Calculated properties

According to revPBE0, K₂LiGaF₆ (Fm3̄m, No. 225) (at p = 5 GPa) has a theoretical smallest valence-to-conduction band gap at the same k-point of 10.19 eV.